Calculated properties

crystal	space group	system	theory	remark	result
BN	F-43m	vacancy of B, net spin 2 μB at charge +1 and 3 μB at charge 0, in a metastable form at charge +1	HISS	may be a broken-symmetry spin state; such barriers missed their lab check, and real ones can be far lower	classical capture barrier from the configuration-coordinate curves (hole capture at charge 0) 0.08 eV; Marcus capture barrier (hole capture at charge 0) 0.07 eV
amorphous In-Ga oxide (In:Ga = 1:5)	-	O atom (bonded to 2 In and 1 Ga; 2.58 Å from the defect) at an O vacancy (charge 0; the missing O was bonded to 3 Ga; nearest metals Ga at 1.5 Å, Ga at 1.8 Å, Ga at 2.4 Å, Ga at 2.9 Å and In at 3.6 Å)	r2SCAN meta-GGA	such values missed their lab check; a learned potential made the glass	quadrupole coupling C_Q of ¹⁷O 4.10 MHz; field-gradient asymmetry η 0.78